HBr adsorbed on germanium (100)-(2×1) terminated with one Cl per dimer atom, molecular adsorbate, areal density 0.78 nm⁻²; r2SCAN+rVV10 (remark: not checked against measurements); adsorption energy (negative if bound): -0.17 eV
Rh₂Si in No. 62, Va_Rh, 4c Rh position, closest atom Si at 2.39 Å; r2SCAN + defect scattering theory (remark: not checked against measurements); residual resistivity in the dilute limit (averaged over directions): 37.3 μΩ cm per at.%; residual resistivity in the dilute limit (along a): 40.9 μΩ cm per at.%; residual resistivity in the dilute limit (along b): 43.6 μΩ cm per at.%; residual resistivity in the dilute limit (along c): 27.3 μΩ cm per at.%
gas-phase dissociation Mo(cod)⁺ → Mo⁺ + cod, cod: 1,5-cyclooctadiene; ωB97M-V//ωB97X-D3(BJ) (remark: not checked against measurements; far from the other functionals; a ground state's spin is unsure); dissociation energy at 0 K: 2.42 eV
bare Si(100), with buckled dimers (p(2×2)), reacted Br2 (split into 2 × Br (on Si)), coverage 0.85 per nm²; r2SCAN on r2SCAN+rVV10 geometries (remark: other products may be lower); shift of the vacuum level by the adsorbate (relative to the adsorbate-free surface): 0.20 eV
amorphous Al60Ti40, begun with parallel moments; r²SCAN (remark: a learned potential made the glass); net magnetic moment: 0.06 μB/atom
an isolated pair of neutral Cr and Pb atoms, lowest electronic state found, classical scattering by the repulsive part of the potential, by centre-of-mass energy; scalar-relativistic Hartree-Fock (remark: not checked against measurements); momentum-transfer cross section (at 100 eV): 5.05 Å²; momentum-transfer cross section (at 300 eV): 3.08 Å²; momentum-transfer cross section (at 1000 eV): 1.65 Å²; momentum-transfer cross section (at 3000 eV): 0.896 Å²
butanal adsorbed on bare W(110), coverage 0.88 per nm², intact; r2SCAN+rVV10 (remark: this method missed its lab check); adsorption energy (negative if bound): -2.76 eV
amorphous Si₃N₄ with surface densities of 4.3 NH₂ and 4.3 NH per nm², reaction N-H* + HfCp2Me2 → N-Hf(C5H5)2Me* + CH4 (HfCp2Me2 = bis(cyclopentadienyl)dimethylhafnium) at a full inhibitor layer of butanal (bound by butanal → C4H8O*; 0.9 per nm²), A = 1.16 nm², P = 10 Pa; transition-state theory on r2SCAN+rVV10 (remark: not checked against measurements; its edge-sharing tetrahedra may be unusually reactive; one patch of a glass that a learned potential made; the slab has a lower form; with estimated vibrations); Arrhenius activation energy of the reaction from the adsorbed state (250 °C): 0.87 eV; log10 of the prefactor of the reaction from the adsorbed state in s⁻¹ (250 °C): 10.9; log10 of the rate constant of the reaction from the adsorbed state in s⁻¹ (250 °C): 2.5; log10 of the reverse rate constant in s⁻¹ (250 °C): -7.1; log10 of the reaction probability per collision (250 °C): -7.8
the transition state of the gas-phase reaction Hf(CH3)2Cp2 + Si(NH2)4 → Hf(NHSi(NH2)3)(CH3)2Cp + CpH, singlet path; second reactant: a molecular model of an amino group; surface modeled: silicon nitride; ωB97X-D3(BJ) (remark: another of the model's groups binds in the highest saddle, which may lie too low); H-C distance (forming bond): 1.39 Å; H-C Mayer bond order (forming bond): 0.53
Si–O bond scission by HF₂⁻(aq) in the As-doped oxide cluster model SiF₃-OAs(OH)₂, 3 additional explicit water molecules, 1 M etchant, associative mechanism; r2SCAN-D4/SMD//B3LYP-D4 (remark: this method missed its lab check); Gibbs energy of the third intermediate relative to the separated reactants (adduct, 25 °C): -29.8 kJ/mol; Gibbs energy of the fourth transition state relative to the separated reactants (Si-F forms and H transfer, 25 °C): -6.5 kJ/mol; Gibbs energy of the fourth intermediate relative to the separated reactants (adduct, 25 °C): -32.7 kJ/mol; Gibbs energy of the fifth intermediate relative to the separated reactants (adduct, 25 °C): -48.8 kJ/mol; Gibbs energy of the sixth transition state relative to the separated reactants (Si-O breaks, 25 °C): -28.0 kJ/mol; Gibbs energy of the product complex relative to the separated reactants (25 °C): -58.0 kJ/mol
amorphous phase of In-Ga-Zn-O with 5:1:6 cation stoichiometry, Ga atom (bonded to 5 O; 3.75 Å from the defect) at an O vacancy holding one H (charge -1; as H on metal; the missing O was bonded to 2 In and 2 Zn; nearest metals Zn at 2.0 Å, Zn at 2.1 Å, In at 2.1 Å, In at 2.3 Å and In at 3.7 Å); LAK on r2SCAN geometries (remark: such values missed their lab check; a learned potential made the glass; metals trap two of the electrons, and in HSE06 such forms are almost never as stable as charge +1; includes a lasting rearrangement of the glass; the sign means little, as η is near 1); quadrupole coupling C_Q of ⁷¹Ga: -15.5 MHz
a-HfO₂ slab with 6.7 surface OH per nm², reaction O-H* + HfCp(NMe2)3 → O-Hf(C5H5)(NMe2)2* + HNMe2 (HfCp(NMe2)3 = (cyclopentadienyl)tris(dimethylamido)hafnium) at a full inhibitor layer of ethanol (bound by EtOH + OH* → C2H5O* + H2O; 5.9 per nm²), A = 1.19 nm², P = 10 Pa; transition-state theory on rev-vdW-DF2//r2SCAN+rVV10 (remark: not checked against measurements; a surface atom is drawn up, over an unknown barrier; an unconfirmed saddle; one patch of a glass that a learned potential made; with estimated vibrations); log10 of the net rate per site in s⁻¹, ignoring competing reactions (150 °C): -28.6; log10 of the net rate per site in s⁻¹, ignoring competing reactions (250 °C): -24.5; log10 of the net rate per site in s⁻¹, ignoring competing reactions (350 °C): -21.7